Q: What does BEEF-vdW, on RPBE's structures give for the (0001) surface plane of LiPd (P-6m2) (slab: large)?
A: The adsorption energy ΔE_S calculated with the BEEF-vdW functional is -2.70 eV.

Q: What does BEEF-vdW, on RPBE's structures give for the (1 0 0) surface plane of epsilon1-Cu3Ge (Pmmn) (slab: large)?
A: The adsorption energy ΔE_S calculated with the BEEF-vdW functional is -0.92 eV.